Crystal & Case & Functional & Remark & Result \\
\hline
gaseous IrBr(CO)2 & name: bromodicarbonyliridium & ωB97X-D3(BJ) & - & zero-point energy correction 0.497 eV; lowest harmonic vibrational frequency 16 cm-1; highest ν_harm 2191 cm-1 \\
otherwise H-terminated Si(001)-(2×1) & reaction SiH2Cl* + H* → SiH2* + HCl(g) (elimination from an adsorbed fragment; the group's Cl leaves with the other site's H, and its Si atom bonds to that site) at neighbouring atoms of two dimers in one row (Ge-SiH2Cl and Ge-H), surface cell area 2.36 nm² & ωB97M-V//r2SCAN+rVV10 & not checked against measurements & activation energy from the start of the reaction path 3.07 eV; backward barrier from the adsorbed products 1.26 eV \\
bare Ru(0001) & N atom (in CH3N; bonded to C, and to 3 Ru of the surface) of the adsorbed product of the step NMe2* → NMe* + CH3* (earlier: NMe2 is adsorbed alone), coverage 0.99 per nm² & r2SCAN+rVV10 & the product may have lower forms & bond length d(N-C) 1.46 Å; shortest adsorbate–surface N–Ru distance 2.00 Å; largest N(adsorbate)–Ru(surface) bond distance 2.01 Å; height along the surface normal, measured from the adsorbate-free slab's topmost heavy atom 1.2 Å \\
isolated neutral F–Ca atom pair & lowest electronic state found, head-on collision, vs. center-of-mass energy & scalar-relativistic r2SCAN & not checked against measurements & distance of closest approach at 1 eV 1.371 Å; distance of closest approach at 3 eV 1.322 Å; distance of closest approach at 10 eV 1.199 Å; distance of closest approach at 30 eV 1.001 Å; distance of closest approach at 100 eV 0.765 Å; distance of closest approach at 300 eV 0.574 Å \\
Ga-Zn-O in the amorphous phase (Ga:Zn at. ratio 1:2) & O atom (neighbours Ga at 1.84 Å (which has 3 O), Zn at 1.92 Å (4 O), Zn at 2.16 Å (4 O); 3.21 Å from the defect) at an O vacancy (charge +1; the missing O was bonded to 1 Ga and 3 Zn; nearest metals Ga at 1.6 Å, Zn at 2.3 Å, Zn at 2.4 Å, Zn at 2.5 Å and Ga at 3.5 Å) & DFT-r2SCAN & a learned potential made the glass; this form is never the stable one in HSE06 & s-orbital spin population in the atom's PAW sphere 0.004 electrons; p-projected spin density integrated over the atomic PAW sphere 0.062 electrons \\
isolated neutral H–Au atom pair & lowest electronic state found, relative to the separated-atom limit & scalar-relativistic LDA & not checked against measurements & potential energy of interaction with the atoms 1.3 Å apart -3.084 eV \\
a-SiO2 (4.1 OH/nm²) & MoCl5 adsorbed on a full inhibitor layer of (tert-butyl)(dimethylamino)dimethylsilane (bound by SiMe2(tBu)(NMe2) + H* → SiC6H15* + C2H7N; 2.1 per nm²), 10 Pa gas pressure, 1.45 nm² cell & transition-state theory on HSE06-D3(BJ)//r2SCAN+rVV10 & not checked against measurements; one patch of a glass that a learned potential made; the slab has a lower form; with estimated vibrations & log₁₀ of the equilibrium fractional surface coverage of the undissociated molecule at 400 °C, reactions excluded -7.1 \\
a-Al2O3 (7.2 OH/nm²) & reaction Mo(CO)6 → Mo(CO)5* + CO at a full inhibitor layer of butyltrihydroxysilane (bound by Si(nBu)(OH)3 + OH* → SiC4H11O3* + H2O; 3.6 per nm²), less one molecule per cell,, 1.11 nm² surface unit cell & ωB97M-V//r2SCAN+rVV10 & not checked against measurements; one patch of a glass that a learned potential made; the slab has a lower form & saddle-point energy relative to the isolated reactants 1.54 eV; energy barrier with respect to the adsorbed state 2.35 eV; reaction energy before product desorption, relative to the separated reactants 1.49 eV; energy of the separated products relative to the separated reactants 0.84 eV \\
amorphous phase of Si3N4 & one Ar atom, at the transition state in the bottleneck of one simulation cell, centered 1.92 Å from the nearest atom of the unperturbed glass, shortest contact Ar···N 2.36 Å & r2SCAN+rVV10 & a learned potential made the glass; bonds of the glass change; the gas only turns or shifts at the saddle; counted from a lower form of the glass; a lower path may be missing & Bader topological charge of Ar -0.12 e; largest shift in position of a host atom 1.21 Å; distortion energy of the glass matrix 3.51 eV \\
a Si dangling bond (backed by two O and one Si) near the interface of SiO2 on Si(110) & 1.4 Å into the amorphous SiO2 from interface 1, total charge 0, reaction: Si• + NH3 → Si-NH2 + H & r2SCAN+rVV10 & one path at one site in one model; the released atom ends up bonded, not free; an end point may not be fully relaxed; the path dips below its end; not checked against measurements & ΔEFS vs. DB⁰ + NH3(g) -0.52 eV \\
β-ZrF4(-111) slab & reaction Zr* + 4 F* + CH3OH(g) → Zr vacancy + ZrF3(OCH3)(g) + HF(g) at a top Zr atom (originally bonded to 6 F), surface unit cell of 1.80 nm² & HSE06-D3(BJ)//r2SCAN+rVV10 & r2SCAN+rVV10 missed its lab check on which materials etch & net reaction energy per atom removed 2.74 eV \\
m-hafnia & interstitial boron atom (B_i), charge 0, spin 1/2, about C1 symmetry, nucleus: Hf with 7 O at 2.04 to 2.23 Å, 2.97 Å from the atom with the most spin & DD-PBE0 on HSE06 geometries & this charge is never the stable one & local spin population from Voronoi analysis 0.017 electrons \\
one added water molecule (whole or as two hydroxyls) in amorphous In-Ga-Zn oxide (In:Ga:Zn = 1:1:2) & at a site beside a void where it rests at charge 0 as two hydroxyls, with O bonded to Zn at 1.92 Å, Zn at 2.08 Å, In at 2.35 Å, and O bonded to Ga at 1.83 Å, Zn at 1.97 Å, Fermi level at the conduction band minimum, against water vapour & DFT-HSE06 & a learned potential made the glass; not checked against measurements, and a related check on crystals missed; without dispersion; one site in one model & formation energy in charge state 0 -1.42 eV \\
TiBr4/C49-TiSi2(021) (Si-terminated, a < c < b) & - & optB88-vdW//rev-vdW-DF2 & the same calculation in rev-vdW-DF2 missed its lab check on binding energies; some starts fell apart, so it may be short-lived & harmonic-oscillator adsorption free energy at 10 Pa, 200 °C 0.61 eV; harmonic-oscillator adsorption free energy at 10 Pa, 300 °C 0.86 eV; harmonic-oscillator adsorption free energy at 10 Pa, 400 °C 1.11 eV \\
SiF adlayer on the Co/Si-terminated CoSi2(110) surface & 1.21 nm² surface supercell & rev-vdW-DF2 & not checked against measurements; at best metastable in rev-vdW-DF2 & Ē_f per adsorbate (θ = 12.4 nm⁻², zero of energy: HF(g), SiH4(g), H2(g)) -1.48 eV \\
the second transition state in the aqueous cleavage of the Si-Ge bond of SiH2(GeH3)-GeH3 (a cluster model of SiGe) by water (helped by F⁻) & 3 further explicit waters, etchant at 1 mol/L, direct path with no adduct; at this point: H transfer & ωB97M-V/SMD//B3LYP-D4 & - & IAO partial charge of the central Si 0.89 e; leaving-germanium IAO charge -0.09 e \\